r2SCAN+rVV10 predicts that a free-standing (101) film of 8 cation layers cut from polar orthorhombic (Pca21) HfO2 (polar axis c, with 3 HF taken up on each face per 36 Å² cell) (remark: not checked against measurements; it may have no barrier to the lower form; only metastable) has an out-of-plane cation displacement relative to the anions at the slab centre (towards the positive face) of 0.065 Å.